Computed values

(110)-oriented W₄Ag surface (space group I4/mmm, #139), 9.1 Å film by LDA → work function 4.91 eV